Relaxed structures from a DFT study of NbN (Fm-3m); in compression along [111]

They can include metastable forms, forms that only their symmetry keeps from distorting, and reference structures, such as a clean host or a free molecule. Many lattices were held, and may come from another functional.

The crystal (NbN), relaxed in r2SCAN with its compressive strain held at 0.8% and its other strains free:
{"group": "R-3m", "cell": {"a": 3.129, "c": 7.579}, "sites": [["N", "3b", 0, 0, 0.5], ["Nb", "3a", 0, 0, 0]]}

The crystal (NbN), relaxed in r2SCAN with its compressive strain held at 2% and its other strains free:
{"group": "R-3m", "cell": {"a": 3.144, "c": 7.488}, "sites": [["N", "3b", 0, 0, 0.5], ["Nb", "3a", 0, 0, 0]]}

The crystal (NbN), relaxed in r2SCAN with its compressive strain held at 4% and its other strains free:
{"group": "R-3m", "cell": {"a": 3.168, "c": 7.335}, "sites": [["N", "3b", 0, 0, 0.5], ["Nb", "3a", 0, 0, 0]]}

The crystal (NbN), relaxed in r2SCAN with its compressive strain held at 6% and its other strains free:
{"group": "R-3m", "cell": {"a": 3.191, "c": 7.182}, "sites": [["N", "3b", 0, 0, 0.5], ["Nb", "3a", 0, 0, 0]]}

The crystal (NbN), relaxed in r2SCAN with its compressive strain held at 8% and its other strains free:
{"group": "R-3m", "cell": {"a": 3.217, "c": 7.029}, "sites": [["N", "3b", 0, 0, 0.5], ["Nb", "3a", 0, 0, 0]]}

The crystal (NbN), relaxed in r2SCAN with its compressive strain held at 10% and its other strains free:
{"group": "R-3m", "cell": {"a": 3.244, "c": 6.876}, "sites": [["N", "3b", 0, 0, 0.5], ["Nb", "3a", 0, 0, 0]]}

The crystal (NbN), relaxed in r2SCAN with its compressive strain held at 12% and its other strains free:
{"group": "R-3m", "cell": {"a": 3.272, "c": 6.724}, "sites": [["N", "3b", 0, 0, 0.5], ["Nb", "3a", 0, 0, 0]]}

The crystal (NbN), relaxed in r2SCAN with its compressive strain held at 14% and its other strains free:
{"group": "R-3m", "cell": {"a": 3.305, "c": 6.571}, "sites": [["N", "3b", 0, 0, 0.5], ["Nb", "3a", 0, 0, 0]]}

The crystal (NbN), relaxed in r2SCAN with its compressive strain held at 16% and its other strains free:
{"group": "R-3m", "cell": {"a": 3.339, "c": 6.418}, "sites": [["N", "3b", 0, 0, 0.5], ["Nb", "3a", 0, 0, 0]]}

The crystal (NbN), relaxed in r2SCAN with its compressive strain held at 18% and its other strains free:
{"group": "R-3m", "cell": {"a": 3.374, "c": 6.265}, "sites": [["N", "3b", 0, 0, 0.5], ["Nb", "3a", 0, 0, 0]]}

The crystal (NbN), relaxed in r2SCAN with its compressive strain held at 20% and its other strains free:
{"group": "R-3m", "cell": {"a": 3.415, "c": 6.112}, "sites": [["N", "3b", 0, 0, 0.5], ["Nb", "3a", 0, 0, 0]]}

The crystal (NbN), relaxed in r2SCAN with its compressive strain held at 19% and its other strains free:
{"group": "R-3m", "cell": {"a": 3.394, "c": 6.189}, "sites": [["N", "3b", 0, 0, 0.5], ["Nb", "3a", 0, 0, 0]]}

The crystal (NbN), relaxed in r2SCAN with its compressive strain held at 17.32% and its other strains free:
{"group": "R-3m", "cell": {"a": 3.362, "c": 6.317}, "sites": [["N", "3b", 0, 0, 0.5], ["Nb", "3a", 0, 0, 0]]}

The crystal (NbN), relaxed in PBEsol with its compressive strain held at 0.8% and its other strains free:
{"group": "R-3m", "cell": {"a": 3.107, "c": 7.527}, "sites": [["N", "3b", 0, 0, 0.5], ["Nb", "3a", 0, 0, 0]]}

The crystal (NbN), relaxed in PBEsol with its compressive strain held at 2% and its other strains free:
{"group": "R-3m", "cell": {"a": 3.122, "c": 7.436}, "sites": [["N", "3b", 0, 0, 0.5], ["Nb", "3a", 0, 0, 0]]}

The crystal (NbN), relaxed in PBEsol with its compressive strain held at 4% and its other strains free:
{"group": "R-3m", "cell": {"a": 3.146, "c": 7.284}, "sites": [["N", "3b", 0, 0, 0.5], ["Nb", "3a", 0, 0, 0]]}

The crystal (NbN), relaxed in PBEsol with its compressive strain held at 6% and its other strains free:
{"group": "R-3m", "cell": {"a": 3.169, "c": 7.132}, "sites": [["N", "3b", 0, 0, 0.5], ["Nb", "3a", 0, 0, 0]]}

The crystal (NbN), relaxed in PBEsol with its compressive strain held at 8% and its other strains free:
{"group": "R-3m", "cell": {"a": 3.195, "c": 6.98}, "sites": [["N", "3b", 0, 0, 0.5], ["Nb", "3a", 0, 0, 0]]}

The crystal (NbN), relaxed in PBEsol with its compressive strain held at 10% and its other strains free:
{"group": "R-3m", "cell": {"a": 3.222, "c": 6.829}, "sites": [["N", "3b", 0, 0, 0.5], ["Nb", "3a", 0, 0, 0]]}

The crystal (NbN), relaxed in PBEsol with its compressive strain held at 12% and its other strains free:
{"group": "R-3m", "cell": {"a": 3.25, "c": 6.677}, "sites": [["N", "3b", 0, 0, 0.5], ["Nb", "3a", 0, 0, 0]]}

The crystal (NbN), relaxed in PBEsol with its compressive strain held at 14% and its other strains free:
{"group": "R-3m", "cell": {"a": 3.282, "c": 6.525}, "sites": [["N", "3b", 0, 0, 0.5], ["Nb", "3a", 0, 0, 0]]}

The crystal (NbN), relaxed in PBEsol with its compressive strain held at 16% and its other strains free:
{"group": "R-3m", "cell": {"a": 3.316, "c": 6.373}, "sites": [["N", "3b", 0, 0, 0.5], ["Nb", "3a", 0, 0, 0]]}

The crystal (NbN), relaxed in PBEsol with its compressive strain held at 20% and its other strains free:
{"group": "R-3m", "cell": {"a": 3.391, "c": 6.07}, "sites": [["N", "3b", 0, 0, 0.5], ["Nb", "3a", 0, 0, 0]]}

The crystal (NbN), relaxed in PBEsol with its compressive strain held at 19% and its other strains free:
{"group": "R-3m", "cell": {"a": 3.371, "c": 6.146}, "sites": [["N", "3b", 0, 0, 0.5], ["Nb", "3a", 0, 0, 0]]}

The crystal (NbN), relaxed in PBEsol with its compressive strain held at 18% and its other strains free:
{"group": "R-3m", "cell": {"a": 3.352, "c": 6.222}, "sites": [["N", "3b", 0, 0, 0.5], ["Nb", "3a", 0, 0, 0]]}

The crystal (NbN), relaxed in RPBE with its compressive strain held at 0.8% and its other strains free:
{"group": "R-3m", "cell": {"a": 3.151, "c": 7.632}, "sites": [["N", "3b", 0, 0, 0.5], ["Nb", "3a", 0, 0, 0]]}

The crystal (NbN), relaxed in RPBE with its compressive strain held at 2% and its other strains free:
{"group": "R-3m", "cell": {"a": 3.166, "c": 7.54}, "sites": [["N", "3b", 0, 0, 0.5], ["Nb", "3a", 0, 0, 0]]}

The crystal (NbN), relaxed in RPBE with its compressive strain held at 4% and its other strains free:
{"group": "R-3m", "cell": {"a": 3.189, "c": 7.386}, "sites": [["N", "3b", 0, 0, 0.5], ["Nb", "3a", 0, 0, 0]]}

The crystal (NbN), relaxed in RPBE with its compressive strain held at 6% and its other strains free:
{"group": "R-3m", "cell": {"a": 3.213, "c": 7.232}, "sites": [["N", "3b", 0, 0, 0.5], ["Nb", "3a", 0, 0, 0]]}

The crystal (NbN), relaxed in RPBE with its compressive strain held at 8% and its other strains free:
{"group": "R-3m", "cell": {"a": 3.239, "c": 7.078}, "sites": [["N", "3b", 0, 0, 0.5], ["Nb", "3a", 0, 0, 0]]}

The crystal (NbN), relaxed in RPBE with its compressive strain held at 10% and its other strains free:
{"group": "R-3m", "cell": {"a": 3.266, "c": 6.924}, "sites": [["N", "3b", 0, 0, 0.5], ["Nb", "3a", 0, 0, 0]]}

The crystal (NbN), relaxed in RPBE with its compressive strain held at 12% and its other strains free:
{"group": "R-3m", "cell": {"a": 3.294, "c": 6.77}, "sites": [["N", "3b", 0, 0, 0.5], ["Nb", "3a", 0, 0, 0]]}

The crystal (NbN), relaxed in RPBE with its compressive strain held at 14% and its other strains free:
{"group": "R-3m", "cell": {"a": 3.326, "c": 6.616}, "sites": [["N", "3b", 0, 0, 0.5], ["Nb", "3a", 0, 0, 0]]}

The crystal (NbN), relaxed in RPBE with its compressive strain held at 16% and its other strains free:
{"group": "R-3m", "cell": {"a": 3.361, "c": 6.463}, "sites": [["N", "3b", 0, 0, 0.5], ["Nb", "3a", 0, 0, 0]]}

The crystal (NbN), relaxed in RPBE with its compressive strain held at 20% and its other strains free:
{"group": "R-3m", "cell": {"a": 3.437, "c": 6.155}, "sites": [["N", "3b", 0, 0, 0.5], ["Nb", "3a", 0, 0, 0]]}

The crystal (NbN), relaxed in RPBE with its compressive strain held at 19% and its other strains free:
{"group": "R-3m", "cell": {"a": 3.416, "c": 6.232}, "sites": [["N", "3b", 0, 0, 0.5], ["Nb", "3a", 0, 0, 0]]}

The crystal (NbN), relaxed in RPBE with its compressive strain held at 18% and its other strains free:
{"group": "R-3m", "cell": {"a": 3.397, "c": 6.309}, "sites": [["N", "3b", 0, 0, 0.5], ["Nb", "3a", 0, 0, 0]]}
